Crystal, Symmetry, System, Theory, Result
SnTi₆Sb, Pm-3, "wavelength: 633, thickness: 10", DFT-PBEsol, "lowest plasma energy ħω_p over all polarisations 3.50 eV; principal plasma energy ratio ħω_p,mid/ħω_p,max 1; reflectivity at 633 nm 59 %; −ε1/ε2 at 633 nm 0.43; L* value 75; a* (+ red, − green) 8"
double perovskite OsMgSr₂O₆, -, -, DFT (r2SCAN), "lowest plasma energy ħω_p over all polarisations 1.91 eV; principal plasma energy ratio ħω_p,mid/ħω_p,max 0.98; integrated solar absorptance A_sol of an optically flat surface 78 %; T_vis (daylight, 10 nm thick film) 87 %; −ε1/ε2 at 633 nm 0.00; reflectivity at 633 nm 15 %"
SrHf3N4, P63/mmc, -, DFT (r2SCAN), "lowest plasma energy ħω_p over all polarisations 4.19 eV; principal plasma energy ratio ħω_p,mid/ħω_p,max 1; integrated solar absorptance A_sol of an optically flat surface 37 %; T_vis (daylight, 10 nm thick film) 82 %; −ε1/ε2 at 633 nm 2.74; reflectivity at 633 nm 83 %"
Heusler MnCo₂Sb, Fm-3m, -, DFT (r2SCAN), "lowest plasma energy ħω_p over all polarisations 5.23 eV; principal plasma energy ratio ħω_p,mid/ħω_p,max 1; integrated solar absorptance A_sol of an optically flat surface 49 %; T_vis (daylight, 10 nm thick film) 22 %; −ε1/ε2 at 633 nm 0.00; reflectivity at 633 nm 41 %"
B2 MgY, -, -, DFT (r2SCAN), "lowest plasma energy ħω_p over all polarisations 4.11 eV; principal plasma energy ratio ħω_p,mid/ħω_p,max 1; integrated solar absorptance A_sol of an optically flat surface 45 %; T_vis (daylight, 200 nm thick film) 0.00 %; −ε1/ε2 at 555 nm 0.18; reflectivity at 555 nm 52 %"
ScY₂Te₄, C2/m, -, DFT (r2SCAN), "lowest plasma energy ħω_p over all polarisations 2.38 eV; principal plasma energy ratio ħω_p,mid/ħω_p,max 0.87; integrated solar absorptance A_sol of an optically flat surface 70 %; T_vis (daylight, 200 nm thick film) 3 %; −ε1/ε2 at 555 nm 0.00; reflectivity at 555 nm 30 %"
InNb2S4, Imm2, "wavelength: 1240, thickness: 10", DFT (r2SCAN), "lowest plasma energy ħω_p over all polarisations 0.31 eV; principal plasma energy ratio ħω_p,mid/ħω_p,max 0.91; reflectivity at 1240 nm 26 %; −ε1/ε2 at 1240 nm 0.00; L* value 66; a* (+ red, − green) 1"
TaYGe, P4/nmm, "wavelength: 800, thickness: 10", r2SCAN+rVV10, "lowest plasma energy ħω_p over all polarisations 1.98 eV; principal plasma energy ratio ħω_p,mid/ħω_p,max 1; reflectivity at 800 nm 46 %; −ε1/ε2 at 800 nm 0.00; L* value 74; a* (+ red, − green) 2"
La₃P₂Te, P-3m1, -, DFT (r2SCAN), "lowest plasma energy ħω_p over all polarisations 1.58 eV; principal plasma energy ratio ħω_p,mid/ħω_p,max 1; integrated solar absorptance A_sol of an optically flat surface 67 %; T_vis (daylight, 10 nm thick film) 56 %; −ε1/ε2 at 633 nm 0.00; reflectivity at 633 nm 26 %"
Ti₃MgN₄, R-3m, -, DFT (r2SCAN), "lowest plasma energy ħω_p over all polarisations 2.43 eV; principal plasma energy ratio ħω_p,mid/ħω_p,max 1; integrated solar absorptance A_sol of an optically flat surface 47 %; T_vis (daylight, 10 nm thick film) 74 %; −ε1/ε2 at 633 nm 0.29; reflectivity at 633 nm 28 %"
RuCaO₃, Pnma, "wavelength: 633, thickness: 10", DFT (r2SCAN), "lowest plasma energy ħω_p over all polarisations 2.42 eV; principal plasma energy ratio ħω_p,mid/ħω_p,max 0.92; optical transmission window width above the lowest-energy plasmon 0.54 eV; reflectivity at 633 nm 18 %; −ε1/ε2 at 633 nm 0.00; L* value 55"
SnSbSe₃, R3m, "wavelength: 633, thickness: 10", r2SCAN+rVV10, "lowest plasma energy ħω_p over all polarisations 2.98 eV; principal plasma energy ratio ħω_p,mid/ħω_p,max 1; reflectivity at 633 nm 50 %; −ε1/ε2 at 633 nm 0.00; L* value 76; a* (+ red, − green) -1"
FeGa2Al6, P-1, "wavelength: 555, thickness: 10", DFT (r2SCAN), "lowest plasma energy ħω_p over all polarisations 3.84 eV; principal plasma energy ratio ħω_p,mid/ħω_p,max 0.87; reflectivity at 555 nm 72 %; −ε1/ε2 at 555 nm 0.44; L* value 88; a* (+ red, − green) 0.00"
ZrMo7, P4/mmm, "wavelength: 633, thickness: 10", DFT-PBEsol, "lowest plasma energy ħω_p over all polarisations 6.74 eV; principal plasma energy ratio ħω_p,mid/ħω_p,max 1; reflectivity at 633 nm 65 %; −ε1/ε2 at 633 nm 0.15; L* value 84; a* (+ red, − green) -1"
Sn₃Sr₅, P6₃/mcm, "wavelength: 633, thickness: 10", DFT (r2SCAN), "lowest plasma energy ħω_p over all polarisations 0.47 eV; principal plasma energy ratio ħω_p,mid/ħω_p,max 0.47; reflectivity at 633 nm 43 %; −ε1/ε2 at 633 nm 0.00; L* value 72; a* (+ red, − green) -5"
LiYB12, Fm-3m, -, DFT (r2SCAN), "lowest plasma energy ħω_p over all polarisations 1.61 eV; principal plasma energy ratio ħω_p,mid/ħω_p,max 1; integrated solar absorptance A_sol of an optically flat surface 72 %; T_vis (daylight, 10 nm thick film) 59 %; −ε1/ε2 at 633 nm 0.00; reflectivity at 633 nm 30 %"